{"compound": "Ru(dmbd)(CO)3 adsorbed on Ru/Si-terminated CsCl-type RuSi(110)", "system": "dmbd: 2,3-dimethylbutadiene", "method": "rev-vdW-DF2", "longest Ru-C bond length in the adsorbate [Å]": 2.24, "length of the longest C-C bond within the adsorbed species [Å]": 1.50, "C–O bond length in the adsorbate [Å]": 1.15}